First-principles data

[r2SCAN] La₂NbIr₄Ge₃ (No. 115): plasma frequency ω_p = 2.19 eV, RMS Fermi velocity = 2.04 ×10⁵ m/s, ρλ = 28.0 ×10⁻¹⁶ Ω m², smallest intraband plasma frequency = 1.18 eV, ω_p,max = 2.55 eV, resistivity–mean free path product along the best axis = 22.2 ×10⁻¹⁶ Ω m²